Calculated properties

## otherwise H-covered Si(110), reaction AsH3(g) → AsH2* + H* (dissociative adsorption) at two bonded surface atoms (bare Si and bare Si), 1.25 nm² cell
transition-state theory on HSE06-D3(BJ)//r2SCAN+rVV10 with a ωB97M-V cluster correction results
remark: r2SCAN+rVV10 missed its lab check on barriers
log10 of the rate of crossing the barrier in s⁻¹ (from the gas at 1 Torr, per free site, 400 °C): 3.4
log10 of the rate of crossing the barrier in s⁻¹ (from the gas at 1 Torr, per free site, 600 °C): 3.3
log10 of the rate of crossing the barrier in s⁻¹ (from the gas at 1 Torr, per free site, 800 °C): 3.2
log10 of the rate of crossing the barrier in s⁻¹ (from the gas at 1 Torr, per free site, 1000 °C): 3.2
log10 of the rate constant of crossing the barrier in s⁻¹ (from the adsorbed state, 400 °C): 8.2
log10 of the rate constant of crossing the barrier in s⁻¹ (from the adsorbed state, 600 °C): 9.3

## calcium silicide (CaSi$_2$) [R$\bar{3}$m], V$_\text{Ca}$ defect
LAK + defect scattering theory results
remark: not checked against measurements
residual resistivity in the dilute limit (averaged over directions): 47.9 μΩ cm per at.%

## a free-standing (001) film of 5 cation layers cut from non-polar orthorhombic (Pbcn) HfO2, indexed on a 4.9 × 5.7 × 5.2 Å cell, bare
r2SCAN+rVV10 results
remark: not checked against measurements
mean cation Bader charge in cation layer 1 (counted from the surface, mean of both faces): 2.60 e
mean cation Bader charge in cation layer 2 (counted from the surface, mean of both faces): 2.66 e
mean cation Bader charge in cation layer 3 (counted from the surface, mean of both faces): 2.67 e

## wurtzite GaN, Ni$_\text{i}$ defect, charge +2, spin 1, about C3v symmetry, nucleus: Ni with 6 N at 2.08 to 2.33 Å and 6 Ga at 2.29 to 2.63 Å, part of the defect and with the most spin
DD-PBE0 on HSE06 geometries results
net spin on the atom (in its Voronoi cell): 1.464 electrons

## magnesium oxide (MgO) [Fm$\bar{3}$m], in tension along [100], other stresses relaxed
r²SCAN results
transverse strain (perpendicular to the load and to [010], at 1% tensile strain): -0.2 %
transverse strain (perpendicular to the load and to [010], at 2.5% tensile strain): -0.5 %
transverse strain (perpendicular to the load and to [010], at 5% tensile strain): -1.0 %
transverse strain (perpendicular to the load and to [010], at 7.5% tensile strain): -1.5 %
transverse strain (perpendicular to the load and to [010], at 10% tensile strain): -1.9 %

## the gas-phase ligand exchange BCl3 + SiH2Cl2 → BHCl2 + SiHCl3
ωB97M-V//ωB97X-D3(BJ) results
remark: not checked against measurements
reaction enthalpy at 298 K: -21.3 kJ/mol
Gibbs energy of reaction at 100 °C and 1 bar: -23.3 kJ/mol
Gibbs energy of reaction at 200 °C and 1 bar: -23.8 kJ/mol
Gibbs energy of reaction at 300 °C and 1 bar: -24.3 kJ/mol
Gibbs energy of reaction at 400 °C and 1 bar: -24.8 kJ/mol

## NH$_2$/NH-terminated β-Si$_3$N$_4$(0001) (6.0 NH$_2$/nm², 6.0 NH/nm²), etch step (*N)2(*NH)Si(OH) + HF(g) → (*N)(*NH)SiF(OH) + *NH (HF breaking the Si-N back bond (to *N)), 1.50 nm² cell
HSE06-D3(BJ)//r2SCAN+rVV10 results
calculated gap of the thin slab with its surface states (before the step): 4.36 eV
highest occupied level of the slab (before the step, relative to vacuum): -5.10 eV
lowest unoccupied level of the slab (before the step, relative to vacuum): -0.75 eV
calculated gap of the thin slab with its surface states (with the products adsorbed): 4.25 eV

## +2 charge state of a peroxide created by self-trapping of holes in a-In-Ga-O (In-to-Ga ratio of 2 to 1), on atoms within a few Å of an O site at the top of the valence band, originally bonded to Ga at 1.82 Å, In at 2.11 Å, In at 2.25 Å
r²SCAN results
remark: a learned potential made the glass; not checked against measurements, and a related check on crystals missed; one site in one model
transition level below conduction band (+2/0): 1.34 eV
transition level above valence band (+2/0): 0.20 eV

## gas-phase DEA reaction Sn(SiCl$_3$)Cl$_3$ + e⁻ → Sn(SiCl$_3$)Cl$_2$ + Cl⁻
PBE0-D3(BJ)//ωB97X-D3(BJ) results
remark: not checked against measurements
thermochemical threshold energy at 0 K: 0.04 eV

## a-InGaZnO$_4$ at a low density of 5.53 g/cm³, Zn atom (neighbours O at 1.94, 1.99, 2.02 and 2.07 Å; H at 1.67 Å; nearest metal Ga at 2.91 Å; 1.67 Å from the defect) at interstitial H (charge 0; as H on metal; nearest metals Zn at 1.7 Å, Zn at 1.7 Å, Ga at 3.0 Å, Zn at 3.3 Å and In at 3.4 Å)
r²SCAN results
remark: a learned potential made the glass; the structure isn't a minimum in HSE06; the isotropic part lacks core polarization; this form is never the stable one in HSE06
isotropic ⁶⁷Zn hyperfine coupling: -6.5 MHz
principal ⁶⁷Zn hyperfine value (smallest in size): -14.4 MHz
principal ⁶⁷Zn hyperfine value (middle in size): 16.1 MHz
principal ⁶⁷Zn hyperfine value (largest in size): -21.3 MHz

## compacted SiO$_2$ glass, reaction Si-O + H2O → Si-OH + H-O of one molecule with one Si-O bond, at one 1.62 Å bond picked for a low transition state, with the attacked Si bonded to 4 O, and the leaving O to 2 Si at an angle of 138° to the bond
rev-vdW-DF2 on r2SCAN+rVV10 geometries results
remark: the same calculation in r2SCAN+rVV10 missed its lab check on reaction energies; the glass is a bond-switching model
reaction energy (from the free gas and the empty glass, negative if favourable): -0.50 eV

## amorphous In-Ga-Zn oxide (In:Ga:Zn = 5:1:6), Zn atom (bonded to 5 O at 2.01 to 2.19 Å), defect-free, quenched sample 2
r²SCAN results
remark: such values missed their lab check; a learned potential made the glass
quadrupole coupling C_Q of ⁶⁷Zn: 10.2 MHz
field-gradient asymmetry η: 0.06

## elementary step acac* → CH$_3$C(O)CC(CH$_3$)O* + H* on the (110) surface of molybdenum, acac: acetylacetonate
rev-vdW-DF2 results
C-H distance in the transition state (breaking bond): 1.56 Å
magnitude of the transition state's imaginary frequency (rigid slab): 1006 cm-1
net Bader charge on the adsorbate in the transition state: -2.00 e
zero-point correction to the forward barrier: -0.16 eV

## bare W(110) versus amorphous Si3N4 with 4.3 NH2 and 4.3 NH per nm², initial uptake of Si2Cl6 after the inhibitor (dimethylamino)trimethylsilane (100 Pa; a full layer wherever it stays), precursor at 10 Pa
transition-state theory on optB88-vdW//r2SCAN+rVV10 (no better than guessing on published processes) results
remark: r2SCAN+rVV10 missed its lab check on sticking probabilities; first steps on ideal surfaces, not a film's selectivity; one patch of a glass that a learned potential made; the slab has a lower form; this approach missed its lab check on selectivity; uptake on W(110) is rough
log10 of the uptake rate on W(110) over that on Si3N4 (250 °C): -8.6
log10 of the uptake rate on W(110) over that on Si3N4 (400 °C): -6.4
log10 of the uptake rate on W(110) over that on Si3N4 (550 °C): 1.0

## two-atom system of uncharged C and P in free space, lowest electronic state found, head-on collision, by centre-of-mass energy
scalar-relativistic r2SCAN results
remark: not checked against measurements
distance of closest approach (at 1000 eV): 0.296 Å
distance of closest approach (at 3000 eV): 0.1667 Å

## gas-phase reaction SeH(tBu) → Se + isobutane
CCSD(T)//PBE0-D3(BJ) results
remark: not checked against measurements
reaction enthalpy at 298 K: 163.5 kJ/mol

## initially bare Cu(110), after adsorbing 5.6 H per nm², 0.72 nm² cell
r2SCAN+rVV10 results
remark: from a provisional projection
mean H-Cu ICOHP (added H bonded to 3 Cu): -1.32 eV
mean H-Cu bond order ICOBI (added H bonded to 3 Cu): 0.17

## gas-phase reaction Hf(CH3)2Cp2 + C6H5OH → Hf(OC6H5)(CH3)Cp2 + CH4, second reactant: a molecular model of a phenolic hydroxyl; surface modeled: an oxidised carbon mask, or a resist
ωB97M-V//ωB97X-D3(BJ) results
Eckart tunneling factor at the highest transition state (100 °C): 1.4
Eckart tunneling factor at the highest transition state (200 °C): 1.2
Eckart tunneling factor at the highest transition state (300 °C): 1.2
Eckart tunneling factor at the highest transition state (400 °C): 1.1

## amorphous 1:3:2 indium-gallium-zinc oxide, O atom (bonded to 1 In, 2 Ga and 1 Zn at 1.86 to 2.20 Å), defect-free, quenched sample 2
r2SCAN with semicore states results
remark: such values missed their lab check; a learned potential made the glass
quadrupole coupling C_Q of ¹⁷O: -3.25 MHz

## cerium-doped Hf$_{0.5}$Zr$_{0.5}$O$_2$, antipolar orthorhombic phase (Pbca), dopant concentration 6.25% of cation sites, clamped to the polar phase's (001) plane at -3% biaxial strain, in its own lowest orientation, one quasi-random Hf15Zr15Ce2O64 cell
r2SCAN+rVV10 results
remark: not checked against measurements
energy relative to the polar Pca21 film: -86.8 meV per formula unit

## amorphous 4:2:3 indium-gallium-zinc oxide, O atom (bonded to 1 In and 2 Ga at 1.86 to 2.17 Å), defect-free, quenched sample 2
r2SCAN with semicore states results
remark: such values missed their lab check; a learned potential made the glass
quadrupole coupling C_Q of ¹⁷O: 4.57 MHz

## splitting of adsorbed cyclo[CH(SiH)CHCHCHCH] into surface-bound Cp and SiH fragments on the PtSi(011) slab terminated by silicon (cell edges b < a < c)
harmonic transition-state theory on rev-vdW-DF2 results
remark: this method missed its lab check on barriers
log10 of the forward rate constant in s⁻¹ (200 °C): 5.7
log10 of the forward rate constant in s⁻¹ (300 °C): 7.2
log10 of the forward rate constant in s⁻¹ (400 °C): 8.2
log10 of the backward rate constant in s⁻¹ (300 °C, per site at unit coverages): 9.7

## an isolated pair of neutral In and Ta atoms, lowest electronic state found
scalar-relativistic r2SCAN results
energy of the next electron configuration found above the lowest (0.9 Å apart): 0.08 eV
energy of the next electron configuration found above the lowest (1 Å apart): 0.13 eV
energy of the next electron configuration found above the lowest (1.1 Å apart): 0.40 eV
energy of the next electron configuration found above the lowest (1.2 Å apart): 0.04 eV
energy of the next electron configuration found above the lowest (1.3 Å apart): 0.58 eV
energy of the next electron configuration found above the lowest (1.4 Å apart): 0.71 eV

## SiHCl$_3$ + AlH$_3$ → SiH$_2$Cl$_2$ + AlH$_2$Cl (gas-phase ligand exchange)
ωB97M-V//ωB97X-D3(BJ) results
remark: not checked against measurements
activation enthalpy at 298 K (from separated reactants, singlet path): 2.6 kJ/mol